Simulation summary

We ran r2SCAN on Au14 Cu1 Mg1 in P4/mmm, No. 123 and found that its density of states N(E) averaged over approximately EF ± 0.4 eV is 0.280 states/eV per atom.
When the point defect Al_Si (next to 6 Pd and 3 Zr) in Pd1 Si1 Zr1 in P31m, No. 157 (substitution level 1/9) is calculated with r2SCAN+SOC, the density of states N(E) averaged over approximately EF ± 0.4 eV is 0.468 states/eV per atom.